crystal	symmetry	case	functional	remark	result
orthorhombic AcCu3	#71	-	r²SCAN+rVV10	-	volume 18.2 Å³/atom
monoclinic In3LaS6	#11	-	the study of doping limits (r²SCAN, against HSE06's band edges)	-	n-type doping limit below the conduction-band bottom -0.05 eV
La(OH)2F	P21/m	-	r²SCAN	-	density 4.63 g/cm³; energy above competing phases -3 meV/atom; cohesive energy 5.15 eV/atom
rhombohedral Ca2Hg2N	#166	neutral N vacancy defect, nitrogen-rich environment	r²SCAN+rVV10	-	formation energy 2.65 eV
monoclinic CoCuO2	#12	-	r²SCAN+U	-	lead of parallel spins over the best other order -87 meV per magnetic atom
triclinic La3LiO12Sb2SrZn (01-1)	#1	-	r²SCAN	-	surface energy 1.05 J/m2
tetragonal AsBa4LaS16Sr12	#87	-	r²SCAN+rVV10	-	formation energy -2.41 eV/atom
tetragonal Al2GaTa	#139	-	r²SCAN	-	formation energy -0.35 eV/atom
orthorhombic AgMoS4V	#63	element: Ag, temperature: 600, vacancies: 0	PET-MAD corrected by r²SCAN+rVV10, by classical dynamics	-	log tracer diffusion coefficient of Ag (or its upper limit) at 600 K in the perfect crystal -4.63 log₁₀ of cm²/s; log10 of Ag's ionic conductivity (or its upper limit) at 600 K in the perfect crystal, in dynamics under a potential corrected by DFT 0.04 S/cm; activation energy of Ag's diffusion in the perfect crystal, in dynamics under a potential corrected by DFT 0.19 eV
Hf2BTe	P63/mmc	-	r²SCAN	-	mean surface energy of the equilibrium shape 1.35 J/m²; share of the equilibrium shape on its main form of face 41 %; flatness of the equilibrium shape 1.25; elongation of the equilibrium shape 1; sphericity of the equilibrium shape 0.91; formation energy of a 5 nm particle -0.657 eV per atom
orthorhombic AsGe8Te	#36	-	r²SCAN+D4	-	magnetic moment 0.00 μB/atom
orthorhombic As2Rb3Sc (010)	#72	-	r²SCAN	-	surface energy 0.18 J/m2
monoclinic Ag24Pd11Po	#8	-	r²SCAN	-	bulk modulus 119 GPa
tetragonal Mn3NTa3	#109	-	r²SCAN	the magnetic order is undecided	magnetic moment 0.38 μB/atom
tetragonal Ag3AuBi4Cr16O56	#79	-	r²SCAN	-	magnetic moment 0.00 μB/atom
orthorhombic Cu2K4STe2	#60	Ni-on-Cu substitution	r²SCAN, against HSE06's band edges	-	defect's donor level, below the conduction-band bottom 2.15 eV; defect's deepest level, from the nearer band edge 0.62 eV; defect's acceptor level, above the valence-band top 2.30 eV; defect's classical barrier to capture 2.57 eV; peak energy of the acceptor's emission 1.83 eV